{"formula": "bond scission of adsorbed CH2C(C)C(CH2)CH2 that gives CH2C(C)C(CH)CH2* and H* on ruthenium (10-15)", "xc": "harmonic transition-state theory on rev-vdW-DF2", "remark": "this method missed its lab check on barriers", "base-10 logarithm of the forward reaction rate constant in s⁻¹ at 200 °C": 5.8, "base-10 logarithm of the forward reaction rate constant in s⁻¹ at 300 °C": 7.1, "base-10 logarithm of the forward reaction rate constant in s⁻¹ at 400 °C": 8.0, "log10 of the backward rate constant in site⁻¹ s⁻¹ at 300 °C and unit coverages": 3.8}